DFT results

At the r2SCAN meta-GGA level, the TiTaGe2Si2(100) surface (space group C2) (film thickness 4.3 Å) shows a work function of 4.35 eV.